Simulation summary

crystal	space group	system	functional	remark	specific surface energy [J/m^2]
MgAuGa	P-62m	(11-21) surface	r2SCAN+rVV10	-	1.1
Rh3Sn2Bi	P6/mmm	(20-21) surface	r2SCAN	perhaps lowered by a distortion	1.1
Sc3InO6	Pcca	(101) surface	r2SCAN	-	1.4
Li12Ca2La2Te3	R-3m	(10-17) surface	r2SCAN	-	0.5